Simulation summary

magnesium indium selenide (#82) by DD-RSH-CAM with spin-orbit coupling → theoretical smallest vertical gap relative to the band gap E<sub>g</sub>, both from DD-RSH-CAM 0.00 eV